According to RPBE//rev-vdW-DF2, the reaction WCl6(g) + 3 chd(g) → W(s) + 3 C6H6(g) + 6 HCl(g) (chd: 1,3-cyclohexadiene) (remark: this method missed its lab check, putting depositions too far uphill) has a ΔE_elec of reaction of -0.04 eV, a reaction free energy at 200 °C with each gas at 1 bar of -3.82 eV, a reaction free energy at 300 °C with each gas at 1 bar of -4.48 eV and a reaction free energy at 400 °C with each gas at 1 bar of -5.15 eV.
According to RPBE//rev-vdW-DF2, the reaction Ni(tmeda)Cl2(g) + CH3CH(CH3)OH(g) → Ni(s) + tmeda(g) + CH3C(CH3)O(g) + 2 HCl(g) (tmeda: tetramethylethylenediamine) (remark: this method missed its lab check, putting depositions too far uphill) has a ΔE_elec of reaction of 0.91 eV, a reaction free energy at 200 °C with each gas at 1 bar of -1.03 eV, a reaction free energy at 300 °C with each gas at 1 bar of -1.36 eV and a reaction free energy at 400 °C with each gas at 1 bar of -1.69 eV.
At the r2SCAN+rVV10//rev-vdW-DF2 level, the reaction CoCp(CO)2(g) + 5/14 (CH3)3CNH2(g) → Co(s) + 15/14 CpH(g) + 5/14 CH3C(CH2)NH2(g) + 2 CO(g) (remark: this method missed its lab check, putting depositions too far uphill) shows a ΔE_elec of reaction of 2.42 eV, a reaction free energy at 200 °C with each gas at 1 bar of 0.76 eV, a reaction free energy at 300 °C with each gas at 1 bar of 0.45 eV and a reaction free energy at 400 °C with each gas at 1 bar of 0.15 eV.
At the optB88-vdW//rev-vdW-DF2 level, the reaction Ir(hfac)(CO)2(g) + 1/4 B2H6(g) → Ir(s) + 1/2 BH2OC(CF3)(CHC(CF3)(O))(g) + 1/2 Hhfac(g) + 2 CO(g) (Hhfac: hexafluoroacetylacetone (enol), hfac: hexafluoroacetylacetonate) (remark: this method missed its lab check, putting depositions too far uphill) shows a ΔE_elec of reaction of 0.89 eV, a reaction free energy at 200 °C with each gas at 1 bar of -0.46 eV, a reaction free energy at 300 °C with each gas at 1 bar of -0.72 eV and a reaction free energy at 400 °C with each gas at 1 bar of -0.98 eV.
At the r2SCAN+rVV10//rev-vdW-DF2 level, the reaction Mo((CH3)3CN)2Cl2(g) + 2 Al(CH3)3(g) → Mo(s) + 2 Al(CH3)2Cl(g) + 2 CH3C(CH2)CH3(g) + 1/2 HCN(g) + 3/4 H2(g) + 3/4 N2(g) + 3/2 CH4(g) (remark: this method missed its lab check, putting depositions too far uphill) shows a ΔE_elec of reaction of 0.56 eV, a reaction free energy at 200 °C with each gas at 1 bar of -2.86 eV, a reaction free energy at 300 °C with each gas at 1 bar of -3.49 eV and a reaction free energy at 400 °C with each gas at 1 bar of -4.12 eV.
At the r2SCAN+rVV10//rev-vdW-DF2 level, the reaction PtF6(g) + 3 chd(g) → Pt(s) + 3 C6H6(g) + 6 HF(g) (chd: 1,3-cyclohexadiene) (remark: this method missed its lab check, putting depositions too far uphill) shows a ΔE_elec of reaction of -9.17 eV, a reaction free energy at 200 °C with each gas at 1 bar of -12.50 eV, a reaction free energy at 300 °C with each gas at 1 bar of -13.15 eV and a reaction free energy at 400 °C with each gas at 1 bar of -13.81 eV.
According to r2SCAN+rVV10//rev-vdW-DF2, the reaction Co(CO)4(g) + 2 SiH3CH3(g) → CoSi2(s) + 4 CO(g) + 2 H2(g) + 2 CH4(g) (remark: this method missed its lab check, putting depositions too far uphill) has a ΔE_elec of reaction of 0.31 eV, a reaction free energy at 200 °C with each gas at 1 bar of -2.59 eV, a reaction free energy at 300 °C with each gas at 1 bar of -3.16 eV and a reaction free energy at 400 °C with each gas at 1 bar of -3.72 eV.
According to optB88-vdW//rev-vdW-DF2, the reaction Sc(N(CH3)2)3(g) + SiH3CH3(g) → ScSi(s) + 3 CH3NCH2(g) + 5/2 H2(g) + CH4(g) (remark: this method missed its lab check, putting depositions too far uphill) has a ΔE_elec of reaction of 2.54 eV, a reaction free energy at 200 °C with each gas at 1 bar of -0.67 eV, a reaction free energy at 300 °C with each gas at 1 bar of -1.24 eV and a reaction free energy at 400 °C with each gas at 1 bar of -1.81 eV.
According to RPBE//rev-vdW-DF2, the reaction Ti(C6H6)2(g) + (CH3)2NNH2(g) → TiN(s) + 2 C6H6(g) + HN(CH3)2(g) + 1/2 H2(g) (remark: this method missed its lab check, putting depositions too far uphill) has a ΔE_elec of reaction of -4.40 eV, a reaction free energy at 200 °C with each gas at 1 bar of -5.45 eV, a reaction free energy at 300 °C with each gas at 1 bar of -5.64 eV and a reaction free energy at 400 °C with each gas at 1 bar of -5.83 eV.
At the optB88-vdW//rev-vdW-DF2 level, the reaction 21/5 CuAl(s) + [CuI]3(g) → 4/5 Cu9Al4(s) + AlI3(s) (remark: this method missed its lab check, putting depositions too far uphill) shows a ΔE_elec of reaction of -3.97 eV, a reaction free energy at 200 °C with each gas at 1 bar of -2.98 eV, a reaction free energy at 300 °C with each gas at 1 bar of -2.79 eV and a reaction free energy at 400 °C with each gas at 1 bar of -2.61 eV.
According to r2SCAN+rVV10//rev-vdW-DF2, the reaction 22/5 Ti5Si3(s) + Si2Cl6(g) → 19/5 Ti5Si4(s) + 3 TiCl2(s) (remark: not checked against measurements) has a ΔE_elec of reaction of -6.28 eV, a reaction free energy at 200 °C with each gas at 1 bar of -4.76 eV, a reaction free energy at 300 °C with each gas at 1 bar of -4.46 eV and a reaction free energy at 400 °C with each gas at 1 bar of -4.16 eV.
At the RPBE//rev-vdW-DF2 level, the reaction Rh(cod)Cp(g) + 23/2 O3(g) → Rh(s) + 13 CO2(g) + 17/2 H2O(g) (cod: 1,5-cyclooctadiene) (remark: this method missed its lab check, putting depositions too far uphill) shows a ΔE_elec of reaction of -88.06 eV, a reaction free energy at 200 °C with each gas at 1 bar of -93.79 eV, a reaction free energy at 300 °C with each gas at 1 bar of -95.08 eV and a reaction free energy at 400 °C with each gas at 1 bar of -96.36 eV.
According to optB88-vdW//rev-vdW-DF2, the reaction NiCp(NO)(g) + 2 SiH3N(CH3)2(g) → NiSi2(s) + 2 CH3NCH2(g) + 3/2 C2H2(g) + HCN(g) + CO(g) + 9/2 H2(g) (remark: this method missed its lab check, putting depositions too far uphill) has a ΔE_elec of reaction of 5.07 eV, a reaction free energy at 200 °C with each gas at 1 bar of -0.31 eV, a reaction free energy at 300 °C with each gas at 1 bar of -1.26 eV and a reaction free energy at 400 °C with each gas at 1 bar of -2.23 eV.
At the optB88-vdW//rev-vdW-DF2 level, the reaction Ti(CH3)Cl3(g) + 2 SiHCl3(g) + 4 H2(g) → TiSi2(s) + CH4(g) + 9 HCl(g) (remark: this method missed its lab check, putting depositions too far uphill) shows a ΔE_elec of reaction of 6.47 eV, a reaction free energy at 200 °C with each gas at 1 bar of 4.70 eV, a reaction free energy at 300 °C with each gas at 1 bar of 4.32 eV and a reaction free energy at 400 °C with each gas at 1 bar of 3.94 eV.
At the RPBE//rev-vdW-DF2 level, the reaction Cu(P(CH3)3)Cp(g) + 15/2 N2O(g) → Cu(s) + P(CH3)3(g) + 5 CO(g) + 15/2 N2(g) + 5/2 H2O(g) (remark: this method missed its lab check, putting depositions too far uphill) shows a ΔE_elec of reaction of -13.94 eV, a reaction free energy at 200 °C with each gas at 1 bar of -20.17 eV, a reaction free energy at 300 °C with each gas at 1 bar of -21.33 eV and a reaction free energy at 400 °C with each gas at 1 bar of -22.50 eV.
According to optB88-vdW//rev-vdW-DF2, the reaction Ru(CH2CHCHCH2)(PhEt)(g) + 32/3 O3(g) → Ru(s) + 12 CO2(g) + 8 H2O(g) (PhEt: ethylbenzene) (remark: this method missed its lab check, putting depositions too far uphill) has a ΔE_elec of reaction of -81.43 eV, a reaction free energy at 200 °C with each gas at 1 bar of -86.53 eV, a reaction free energy at 300 °C with each gas at 1 bar of -87.68 eV and a reaction free energy at 400 °C with each gas at 1 bar of -88.82 eV.
At the r2SCAN+rVV10//rev-vdW-DF2 level, the reaction 2 Ni(PF3)4(g) + 9/4 [AlH(CH3)2]2(g) → Ni2Al3(s) + 3/2 Al(CH3)3(g) + 8 PF3(g) + 9/2 CH4(g) (remark: this method missed its lab check, putting depositions too far uphill) shows a ΔE_elec of reaction of 0.53 eV, a reaction free energy at 200 °C with each gas at 1 bar of -6.32 eV, a reaction free energy at 300 °C with each gas at 1 bar of -7.67 eV and a reaction free energy at 400 °C with each gas at 1 bar of -9.00 eV.
According to rev-vdW-DF2, the reaction 3 Ni(CO)4(g) + Al(CH3)3(g) → Ni3Al(s) + 12 CO(g) + 3 CH3(g) (remark: this method missed its lab check, putting depositions too far uphill) has a ΔE_elec of reaction of 12.16 eV, a reaction free energy at 200 °C with each gas at 1 bar of 4.23 eV, a reaction free energy at 300 °C with each gas at 1 bar of 2.75 eV and a reaction free energy at 400 °C with each gas at 1 bar of 1.29 eV.
According to rev-vdW-DF2, the reaction Ti(CH3CH(CH3)O)4(g) + 2 Al(N(CH3)2)3(g) → TiAl(s) + AlH(N(CH3)2)2(g) + 4 CH3CHCH2(g) + 4 HCN(g) + 4 CO(g) + 23/2 H2(g) (remark: this method missed its lab check, putting depositions too far uphill) has a ΔE_elec of reaction of 23.82 eV, a reaction free energy at 200 °C with each gas at 1 bar of 5.67 eV, a reaction free energy at 300 °C with each gas at 1 bar of 2.58 eV and a reaction free energy at 400 °C with each gas at 1 bar of -0.51 eV.
According to optB88-vdW//rev-vdW-DF2, the reaction Cu(hfac)(vtms)(g) + 2 Al(CH3)3(g) → CuAl(s) + Al(hfac)(CH3)2(g) + vtms(g) + 1/2 CH3CCH(g) + 5/2 CH4(g) (hfac: hexafluoroacetylacetonate, vtms: vinyltrimethylsilane, SiC5H12) (remark: this method missed its lab check, putting depositions too far uphill) has a ΔE_elec of reaction of -2.51 eV, a reaction free energy at 200 °C with each gas at 1 bar of -3.42 eV, a reaction free energy at 300 °C with each gas at 1 bar of -3.60 eV and a reaction free energy at 400 °C with each gas at 1 bar of -3.78 eV.
According to RPBE//rev-vdW-DF2, the reaction ZrBr4(g) + 13/3 [Al(CH3)2Cl]2(g) → ZrAl3(s) + 13/3 Al(CH3)Cl2(g) + 4/3 AlBr3(g) + 13 CH3(g) (remark: this method missed its lab check, putting depositions too far uphill) has a ΔE_elec of reaction of 26.28 eV, a reaction free energy at 200 °C with each gas at 1 bar of 15.51 eV, a reaction free energy at 300 °C with each gas at 1 bar of 13.57 eV and a reaction free energy at 400 °C with each gas at 1 bar of 11.66 eV.
At the optB88-vdW//rev-vdW-DF2 level, the overall reaction 5 Ti(C₆H₆)₂(g) + 3 SiH₄(g) ⟶ Ti₅Si₃(s) + 10 C₆H₆(g) + 6 H₂(g) (remark: this method missed its lab check, putting depositions too far uphill) shows a ΔE_elec of reaction of -6.08 eV, a reaction free energy at 200 °C with each gas at 1 bar of -10.84 eV, a reaction free energy at 300 °C with each gas at 1 bar of -11.81 eV and a reaction free energy at 400 °C with each gas at 1 bar of -12.79 eV.
According to r2SCAN+rVV10//rev-vdW-DF2, the reaction Cu(hfac)2(g) + 2 Al(CH3CH(CH2)CH3)3(g) → CuAl2(s) + 4/7 Hhfac(g) + 6/7 CF2CCHCCF(g) + 6 CH3C(CH2)CH3(g) + 20/7 CO(g) + 6 HF(g) (Hhfac: hexafluoroacetylacetone (enol), hfac: hexafluoroacetylacetonate) (remark: this method missed its lab check, putting depositions too far uphill) has a ΔE_elec of reaction of 8.96 eV, a reaction free energy at 200 °C with each gas at 1 bar of -2.17 eV, a reaction free energy at 300 °C with each gas at 1 bar of -4.30 eV and a reaction free energy at 400 °C with each gas at 1 bar of -6.42 eV.
According to rev-vdW-DF2, the reaction MoCl5(g) + 13/6 SiH3CH3(g) → MoSi2(s) + 1/6 SiCl3CH3(g) + 2 CH4(g) + 9/2 HCl(g) (remark: this method missed its lab check, putting depositions too far uphill) has a ΔE_elec of reaction of -2.07 eV, a reaction free energy at 200 °C with each gas at 1 bar of -3.84 eV, a reaction free energy at 300 °C with each gas at 1 bar of -4.21 eV and a reaction free energy at 400 °C with each gas at 1 bar of -4.58 eV.